Q: What does r2SCAN give for LuHO (space group P4/nmm)?
A: The formation energy is -2.5 eV per atom.

Q: What does r2SCAN give for TaAlYb2O6 (space group #225)?
A: The formation energy is -3.3 eV per atom.

Q: What does PBE give for ZnKAs (space group #129)?
A: The formation energy is -0.4 eV per atom.

Q: What does r2SCAN give for Mg2Mn3Ge3 (space group P63/mcm)?
A: The formation energy is -0.1 eV per atom.

Task: estimate the r2SCAN result for CsVS2O8 (space group #147).
Answer: formation energy -1.9 eV per atom

Q: What does r2SCAN give for TiTe2 (space group P42/mnm)?
A: The formation energy is -0.7 eV per atom.
In the lab, TiTe2 (P-3m1) shows a formation enthalpy of -50.9 kcal/mol.

Q: What does PBE give for delafossite RhPdO2?
A: The formation energy is -0.6 eV per atom.

Q: What does r2SCAN give for ZnSrGeH2 (space group #156)?
A: The formation energy is -0.5 eV per atom.

Task: estimate the HSE06 result for BaAuSeF (space group Cmme).
Answer: formation energy -2.2 eV per atom

Q: What does r²SCAN+U+rVV10 give for WMnZnBr7 (space group #20)?
A: The formation energy is -0.9 eV per atom.

Task: estimate the r2SCAN result for FeCo2Ir2 (space group R-3m).
Answer: formation energy 0.0 eV per atom

Task: estimate the r2SCAN result for weberite-type Na2Te2O7.
Answer: formation energy -1.4 eV per atom

Task: estimate the PBE result for GaTb (space group #63).
Answer: formation energy -0.6 eV per atom

Q: What does r²SCAN+U+rVV10 give for TiIBr2 (space group #12)?
A: The formation energy is -1.3 eV per atom.

Q: What does PBE give for RbSiBO4 (space group #216)?
A: The formation energy is -2.4 eV per atom.

Task: estimate the PBE+U result for CrO (space group P42/mmc).
Answer: formation energy -2.0 eV per atom

Task: estimate the r²SCAN+rVV10 result for Nb3Hf5Te4 (space group #99).
Answer: formation energy -0.5 eV per atom

Q: What does PBE give for Mn3Ag2F12 (space group #115)?
A: The formation energy is -2.0 eV per atom.

Q: What does PBE give for cesium hexachlorotantalate (space group #148)?
A: The formation energy is -1.6 eV per atom.
When CsTaCl6 (phase not stated) is measured, the formation enthalpy is -1410 kJ/mol (single crystal, 298 K).

Q: What does r²SCAN+U+rVV10 give for MnWI5 (space group C2/m)?
A: The formation energy is -0.5 eV per atom.

Q: What does r2SCAN give for Sr5Pt2Pb (space group I4/mcm)?
A: The formation energy is -0.8 eV per atom.

Q: What does r2SCAN give for PbRh3Ba2 (space group #166)?
A: The formation energy is -0.3 eV per atom.

Task: estimate the r²SCAN+U result for FeCuTl2F6 (space group #139).
Answer: formation energy -2.1 eV per atom

Q: What does r²SCAN+U give for OsMn2NiO6 (space group #1)?
A: The formation energy is -1.6 eV per atom.

Task: estimate the r2SCAN result for OsRh2O6 (space group #136).
Answer: formation energy -1.1 eV per atom

Q: What does r2SCAN give for MnCoGe (space group P63mc)?
A: The formation energy is -0.2 eV per atom.

Task: estimate the r²SCAN+U result for Ga2Fe3Li5O10 (space group #6).
Answer: formation energy -2.1 eV per atom

Task: estimate the r²SCAN+rVV10 result for Be11CP6 (space group #146).
Answer: formation energy -0.3 eV per atom

Task: estimate the r2SCAN result for CdNi4Sm (space group #216).
Answer: formation energy -0.3 eV per atom

Q: What does PBE give for SmRhGe (space group Pnma)?
A: The formation energy is -0.9 eV per atom.

Task: estimate the r2SCAN result for Al4Cu4Mn4Y (space group #139).
Answer: formation energy -0.2 eV per atom

Task: estimate the r2SCAN result for Mg3N2 (space group P-3m1).
Answer: formation energy -0.8 eV per atom
Experimentally, Mg3N2 (Ia-3) has a formation enthalpy of -463.2 kJ/mol (298 K).